DFT results

formula  case  theory  remark  initial-state oxygen 1s core-electron binding energy minus its mean value in the film without defects [eV]  O 1s binding energy shift in the initial-state approximation, relative to the same atom without the defect [eV]
underdense amorphous InGaZnO4 of density 5.53 g/cm³  O atom (bonded to 2 Ga and 1 Zn; 2.67 Å from the defect) at interstitial H (charge -1; as H on metal; nearest metals In at 1.8 Å, In at 2.3 Å, Ga at 3.2 Å, Zn at 3.5 Å and Ga at 3.5 Å)  r²SCAN  not checked against measurements; a learned potential made the glass; usually not the lowest form at this charge; without the cell's charged background, about 0.2 eV higher per unit of positive charge; with the core hole its sign may differ  0.20  -0.22